First-principles data

GeSi2N4 (Cc)
functional: rVV10
calculated Eg^dir: 3.138 eV

ordered CdS0.8Se0.2 (Cm), +1% biaxial strain in the (010) plane
functional: PBEsol
directional harmonic mean hole mass ⟨1/mh*⟩⁻¹: 0.248 m_e
E(ε) − E(0): 1.147 meV/atom
direction-averaged in-plane stress σip (positive for tension): 0.878 GPa

SnGaAlCd3O8 (Cm)
functional: PBE
me*: 0.18 m_e

Bi2SnTe4 (I-4m2), at 4 GPa
functional: PBE
lattice parameter a: 6.165 Å
unit-cell edge length c: 12.13 Å
density: 7.545 g/cm³
average nearest-neighbor distance: 3.049 Å
lab value: Bi2SnTe4 (trigonal, R-3m) at ambient pressure: density 7.49 g/cm³ (calculated from lattice parameters)

Al2GaNi9 (P4/mmm)
functional: SevenNet-l3i5 (machine-learned potential)
remark: without LO-TO splitting
highest phonon wavenumber at q = 0 (without LO–TO splitting): 313 cm^-1

WSi3O8 (Pmm2)
functional: MACE-MPA-0 (machine-learned potential)
modulus of rigidity (Hill average): 144.1 GPa
Young's modulus (Voigt–Reuss–Hill average): 363.3 GPa

EuSrO2 (P2/m)
functional: PBE
shortest O nearest-neighbour distance: 2.527 Å
maximum first-shell bond length around oxygen: 2.604 Å

2H-SiC (P63mc), -1.5% biaxial strain in the (10-10) plane
functional: PBEsol
calculated band gap: 2.06 eV
lab value: unstrained SiC (2H, P63mc): band gap 3.33 eV (indirect)